Computed values

Compound; System; Theory; Remark; Result
reaction SiF* → F* + Si* on Si/Ti-terminated Ti5Si3(0001); -; optB88-vdW//rev-vdW-DF2; "not checked against measurements; the program warned about an electronic state"; reaction energy (each species adsorbed separately) -1.25 eV
the reaction CHCHCHC* → CCHCHC* + H* on Ir(111); -; r2SCAN+rVV10//rev-vdW-DF2; not checked against measurements; reaction energy (each species adsorbed separately) -0.36 eV
SiO2 (amorphous, densified); reaction Si-O + H2O → Si-OH + H-O of one molecule with one Si-O bond, local geometry of one site selected for a low transition state: Si–O 1.65 Å, Si–O–Si 123°, 4 O nearest neighbours at the attacked Si, 2 Si at the leaving O; r2SCAN+rVV10; "this method missed its lab check on reaction energies; the glass is a bond-switching model"; reaction energy (from the free gas and the empty glass, negative if favourable) -0.90 eV
amorphous Al2O3 with 7.2 F per nm²; reaction aniline → NHPh* + H* (by N-H scission), 1.11 nm² cell; ωB97M-V//r2SCAN+rVV10; "not checked against measurements; one patch of a glass that a learned potential made; the slab has a lower form"; reaction energy (from the separated reactants to the adsorbed products) -0.49 eV
surface reaction CH3N(CH)CH3* → CH3N(CH)CH2* + H* on the Ni-terminated δ-Ni2Si(100) surface (axes b < a < c); -; r2SCAN+rVV10//rev-vdW-DF2; not checked against measurements; reaction energy (each species adsorbed separately) 0.05 eV
the reaction AlHF* → AlF* + H* on Al/Ir-terminated IrAl(110); -; RPBE//rev-vdW-DF2; "this method puts whole depositions too far uphill; a bond is so stretched that an adsorbate may be little more than its pieces"; reaction energy (each species adsorbed separately) -0.13 eV
HfSiO4 (amorphous); reaction Hf-O + H2 → Hf-H + H-O of one molecule with one Hf-O bond, single reaction site picked for a low TS: breaking bond 2.1 Å, first shell of attacked Hf 5 O, first shell of leaving O 3 Hf, angles to the bond at leaving atom 97° and 108°; r2SCAN on r2SCAN+rVV10 geometries; "the same calculation in r2SCAN+rVV10 missed its lab check on reaction energies; a learned potential made the glass; the search is unsure in glasses with a metal; the attacked bond doesn't fully break"; reaction energy (from the free gas and the empty glass, negative if favourable) 1.02 eV
amorphous Si3N4 surface with 4.3 NH2 nm⁻² and 4.3 NH nm⁻²; "reaction Ru(chd)(CO)3 → Ru(chd)(CO)2* + CO (Ru(chd)(CO)3 = tricarbonyl(1,3-cyclohexadiene)ruthenium) at a full inhibitor layer of acetylacetone (enol) (bound by Hacac + NH2* → C5H7O2* + NH3; 3.4 per nm²), less one molecule per cell,, slab cell with a surface area of 1.16 nm²"; ωB97M-V//r2SCAN+rVV10; "not checked against measurements; its edge-sharing tetrahedra may be unusually reactive; one patch of a glass that a learned potential made; the slab has a lower form"; "reaction energy (from the separated reactants to the adsorbed products) 1.21 eV; reaction energy (from the separated reactants to the separated products) 1.14 eV"